Computed values

When BaTl<sub>2</sub>Te<sub>4</sub> [Cccm, #66] is calculated with WC (remark: doubtful: it includes the strain energy of another functional's geometry), the formation energy is -0.55 eV/atom. When PdIn<sub>2</sub>F<sub>6</sub> [Fm-3m, #225] is calculated with SevenNet-l3i5 (machine-learned potential), the formation energy is -1.60 eV/atom. We ran RPA@r2SCAN on Ca<sub>2</sub>LaTaO<sub>6</sub> [C2/m, #12] and found that its formation energy is -3.29 eV/atom. We ran PBEsol on W<sub>2</sub>Mo<sub>2</sub>Te<sub>5</sub>Se<sub>3</sub> [Pm, #6] (remark: doubtful: it includes the strain energy of another functional's geometry) and found that its formation energy is -0.31 eV/atom. When Ta<sub>3</sub>NbW<sub>4</sub> [P4/mmm, #123] is calculated with r2SCAN, the formation energy is -0.08 eV/atom. We ran SOGGA11 on Re2SSe3 [P-3m1] (remark: doubtful: it includes the strain energy of another functional's geometry) and found that its formation energy is 0.00 eV/atom. When NaAlTe<sub>2</sub> [C2, #5] is calculated with rSCAN (remark: doubtful: it includes the strain energy of another functional's geometry), the formation energy is -0.79 eV/atom. We ran SevenNet-l3i5 (machine-learned potential) on V<sub>8</sub>Ir [I4/mmm, #139] and found that its formation energy is -0.14 eV/atom. When BaV<sub>2</sub>F<sub>6</sub> [P-31m, #162] is calculated with WC (remark: not the ground state), the formation energy is -2.86 eV/atom. When Mo<sub>3</sub>N<sub>2</sub> [R-3c, #167] is calculated with PBEsol, the formation energy is -0.45 eV/atom. When RbAgGaF<sub>6</sub> [C2, #5] is calculated with SCAN+rVV10, the formation energy is -2.38 eV/atom. When LiRuF<sub>6</sub> [R-3, #148] is calculated with r2SCAN, the formation energy is -2.34 eV/atom. When Pb<sub>3</sub>ZnSSe<sub>3</sub> [Amm2, #38] is calculated with PBEsol, the formation energy is -0.48 eV/atom. When NbNiCo<sub>4</sub> [F-43m, #216] is calculated with HSE06, the formation energy is -0.02 eV/atom. When AlTeSe [P1, #1] is calculated with HSE06 (remark: doubtful: it includes the strain energy of another functional's geometry), the formation energy is -0.53 eV/atom. We ran r2SCAN on HgZn<sub>4</sub>S<sub>4</sub>Te [R3m, #160] and found that its formation energy is -0.70 eV/atom.